Calculated properties

| Compound | Symmetry | Case | Functional | Remark | Result |
|---|---|---|---|---|---|
| bare amorphous Al2O3 | - | tetrakis(dimethylamido)hafnium adsorbed on a full inhibitor layer of (dimethylamino)trimethylsilane (bound by SiMe3(NMe2) → SiC4H12N* + CH3*; 0.9 per nm²), 1.11 nm² cell | optB88-vdW//r²SCAN+rVV10 | not checked against measurements; one patch of a glass that a learned potential made | molecular adsorption energy (negative if bound) -1.41 eV |
| SiClOC(CH3)(CHC(CH3)(O)) adsorbed on Si-terminated MnP-type RhSi(011) (axes b < a < c) | - | - | rev-vdW-DF2 | - | shortest bond from adsorbate O to surface Si 1.70 Å; shortest bond from adsorbate C to surface Si 1.96 Å; shortest bond from adsorbate Si to surface Rh 2.31 Å; longest C-C bond length within the adsorbate 1.52 Å; longest C-O bond length within the adsorbate 1.45 Å; O-Si bond length within the adsorbate 1.65 Å |
| CoH* + * → Co* + H* on Co(0001), with * a surface site | - | - | rev-vdW-DF2 | the saddle is mainly another motion than the bond's breaking | Co-H distance in the transition state (breaking bond) 1.73 Å; magnitude of the transition state's imaginary frequency (rigid slab) 254 cm-1; net Bader charge on the adsorbate in the transition state -0.08 e; zero-point correction to the forward barrier -0.02 eV |
| amorphous SiO2 of ordinary density, built by bond switching | - | one triplet O2 molecule | r²SCAN on r²SCAN+rVV10 geometries | the same calculation in r2SCAN+rVV10 missed its lab check on average over such films; the glass is a bond-switching model; the search can miss sites where the gas takes an electron or reacts; in some cells a structure isn't fully relaxed | barrier to diffusion (highest point of the easiest path through the glass, relative to the lowest site, median over 5 cells) 0.75 eV |
| amorphous In-Ga-Zn-O (In:Ga:Zn = 3:1:1) | - | O atom (bonded to 3 In and 1 Zn; to 2 In and 1 Zn without the defect; 4.00 Å from the defect) at an O vacancy holding one H (charge -1; as H on metal; the missing O was bonded to 3 In and 1 Ga; nearest metals Ga at 1.7 Å, In at 2.4 Å, In at 2.6 Å, In at 2.9 Å and In at 3.4 Å) | LAK on r²SCAN geometries | such values missed their lab check; a learned potential made the glass; it may ionize in a larger cell; metals trap two of the electrons, and in HSE06 such forms are almost never as stable as charge +1; includes a lasting rearrangement of the glass | quadrupole coupling C_Q of ¹⁷O 2.27 MHz |
| gas-phase reaction MoO2I → MoO2 + I | - | - | a collision-limit estimate on CCSD(T)//PBE0-D3(BJ) with Lindemann falloff | not checked against measurements; a large T1 diagnostic | log10 of an upper bound on the rate constant in s⁻¹ (300 °C, in 100 Pa of N2) -15.8 |
| gaseous AlHEt | - | name: ethylhydridoaluminium | ωB97M-V without VV10//ωB97X-D3(BJ) | - | dipole moment 0.69 D |
| [Ce(HO<sub>2</sub>)(OH)(H<sub>2</sub>O)<sub>5</sub>]⁺ dissolved in water | - | distorted dodecahedral, doublet, ligand bound by 1 O and 1 OH, protonated at coordinated O; ligand, in any protonation state: peroxide | B3LYP-D4/C-PCM with no outer waters | - | bond length from Ce to the ligand's O 2.371 Å; bond length from Ce to the ligand's OH 2.625 Å; bond length from Ce to hydroxide 2.241 Å; shortest bond length from Ce to water 2.619 Å; longest bond length from Ce to water 2.638 Å |
| interstitial H in amorphous In-Zn oxide (In:Zn = 1:5) | - | 150-atom sample no. 1 | r2SCAN | a learned potential made the glass; not checked against measurements | mean energy over all O sites, relative to the most stable form found (charge +1) 0.77 eV; standard deviation of the energy over all O sites (charge +1) 0.34 eV |
| polar orthorhombic (Pca21) HfO<sub>2</sub> with In on 6.25% of the cation sites and Ta on 6.25% of the cation sites | - | unstressed, disorder represented by a single Hf<sub>28</sub>In<sub>2</sub>Ta<sub>2</sub>O<sub>64</sub> quasirandom cell | r²SCAN+rVV10 | - | mean static permittivity (at fixed strain) 21.3; static permittivity along the long axis a (at fixed strain) 19.0; static permittivity along b (at fixed strain) 23.2; static permittivity along the polar axis c (at fixed strain) 21.7 |
| the reaction HCN* → CN* + H* on Cu(111) | - | - | optB88-vdW//rev-vdW-DF2 | the same calculation in rev-vdW-DF2 missed its lab check | activation barrier from the adsorbed reactant 1.03 eV; energy of the transition state relative to the gas-phase reactant 0.66 eV |
| removal of NH<sub>3</sub> from gaseous SnCl<sub>4</sub>(NH<sub>3</sub>) to leave SnCl<sub>4</sub> | - | - | PBE0-D3(BJ)//ωB97X-D3(BJ) | not checked against measurements | bond dissociation energy at 0 K 0.63 eV |
| gaseous Zr(NH2)2 | - | name: diamidozirconium | CCSD(T)//ωB97X-D3(BJ) | not checked against measurements; a ground state's spin is unsure; not a one-electron transition, so may not be a spectrum's first strong band | vertical ionization energy 6.26 eV |
| amorphous TiO<sub>2</sub> surface with an OH density of 4.1 nm⁻² | - | MoCl5 adsorbed on a full inhibitor layer of trimethoxy(propyl)silane (bound by Si(nPr)(OMe)3 + H* → SiC5H13O2* + CH4O; 2.0 per nm²), slab cell with a surface area of 1.46 nm² | HSE06-D3(BJ)//r²SCAN+rVV10 | not checked against measurements; one patch of a glass that a learned potential made | molecular adsorption energy (negative if bound) -0.87 eV |
| NH<sub>3</sub>-induced Si–O bond scission in Si(CH<sub>3</sub>)<sub>3</sub>–OSiH<sub>3</sub> (low-k OSG cluster model) in water | - | associative attack at 1 molar etchant, with 3 more water molecules included explicitly | PBE0-D3(BJ)/SMD//B3LYP-D4 | this method missed its lab check; in ωB97M-V/SMD it lies below a neighboring minimum, so is no barrier from that side | Gibbs energy of the first transition state relative to the separated reactants (Si-N forms, 25 °C) 76.6 kJ/mol |
| clean GaN(10-10) surface under −3.0% in-plane strain | - | reaction NH3(g) → NH2* + H* (dissociative adsorption; NH2 goes to the Ga atom and H to the N atom) at two bonded surface atoms (bare Ga and bare N), lateral cell area of 1.24 nm² | r²SCAN+rVV10 | - | N-Ga distance at the transition state (a bond that the reaction forms) 1.97 Å; H-N distance at the transition state (a bond that the reaction forms) 1.39 Å; N-H distance at the transition state (a bond that the reaction breaks) 1.28 Å; lower bound on the transition state's imaginary frequency 1403 cm-1 |
| gaseous tetraethoxysilane (Si(OEt)4) | - | C atom (bonded to 3 H and C; one of 4 alike), free molecule | PBEsol ΔSCF on r²SCAN+rVV10 geometries | - | core-level C 1s binding energy (from the vacuum level, calibrated to one measured line) 290.44 eV; core-level C 1s binding-energy shift (relative to C bonded to 4 H in gaseous CH4) -0.40 eV |
| electron-impact fragmentation of SnHF gas into the cation SnH⁺ and the atomic anion F⁻ | - | - | B2GP-PLYP-D3(BJ)//ωB97X-D3(BJ) | not checked against measurements | thermochemical threshold energy at 0 K 8.82 eV |
| Cl-terminated Si(001)-(2×1) | - | reaction SiH3(g) + Cl* → SiH3Cl(g) (abstraction by a radical) at a surface Ge atom next to Si, lateral cell area of 2.36 nm² | RPBE//r²SCAN+rVV10 | r2SCAN+rVV10 missed its lab check on barriers; no saddle was found | overall barrier (largest rise from any state to a later one, desorption included) 0.00 eV |
| reaction Hf(HN(CH3)2)N* → HfN* + HN(CH3)2* on Hf/N-terminated HfN(100) | - | - | rev-vdW-DF2 | - | Hf-N distance in the transition state (breaking bond) 2.65 Å; magnitude of the transition state's imaginary frequency (rigid slab) 91 cm-1; net Bader charge on the adsorbate in the transition state -0.30 e; zero-point correction to the forward barrier -0.04 eV |
| N on O's site in amorphous In-Ga oxide (In:Ga = 1:1) | - | - | DD-PBE0 | a learned potential made the glass; not checked against measurements, and a related check on crystals missed | standard deviation over sites of the transition level (+1/-1) 0.36 eV; standard deviation over sites of the transition level above valence band (+1/-1) 0.38 eV |
| a shorted capacitor of tetragonal (P4mm) PbZr0.5Ti0.5O3 (001) between SrO-ended SrRuO3(001) electrodes | - | 17 cation planes thick, ending in (Zr,Ti)O2, ordered alloy, cubic perovskite SrRuO3 strained to fit the film, abrupt single-domain model, planes counted from the interface that the polarization points away from | r²SCAN+rVV10 | not checked against measurements | density of states at the Fermi level in cation plane 13 3.7e-05 per eV per cation; density of states at the Fermi level in cation plane 14 4.8e-05 per eV per cation; density of states at the Fermi level in cation plane 15 0.0011 per eV per cation; density of states at the Fermi level in cation plane 16 0.0021 per eV per cation; density of states at the Fermi level in cation plane 17 0.052 per eV per cation |
| AlTiN<sub>2</sub> | I4<sub>1</sub>/amd | vacancy-assisted Ag migration, ordered-alloy cell, substitutional defect at N as a complex with a N monovacancy | optB86b-vdW on r²SCAN geometries | not checked against measurements; activation energies built on it missed their lab check | migration barrier (within the (001) plane) 3.38 eV; upper bound on the migration barrier (in all three dimensions) 3.79 eV; top of the highest hop in which the guest moves (above the lowest guest-vacancy pair) 1.70 eV |
| bare (001) face of TiSi<sub>2</sub> in the C54 structure (Strukturbericht notation) | - | reaction Hacac → C5H7O2* + H* (by C-H scission, with further changes of bonds; Hacac = acetylacetone (enol)), slab cell with a surface area of 1.57 nm² | r²SCAN+rVV10 | the slab has a lower form | Bader charge of the reacting Ti atom at the transition state 1.29 e; Bader charge of the reacting Si atom at the transition state -0.35 e; Bader charge of the reacting C atom at the transition state -0.16 e; Bader charge of the reacting H atom at the transition state -0.29 e |